crystal, symmetry, case, functional, remark, total spin moment per cell [μ_B], maximum site-projected spin moment [μ_B]
MgCd4Zn3S8, Cm, "copper-for-cadmium substitution (Cu_Cd) (site 3 of 4), 12.5% Cu", DFT (PBEsol), "doubtful: the moment doesn't fit the electron count, so bands are partly filled on this k-mesh", 0.556, 0.192
rorisite (CaFCl), -, "selenium-for-chlorine substitution (Se_Cl), under +1.2% of biaxial strain in the (001) plane, 1 in 8", DFT-LDA, -, 1, 0.716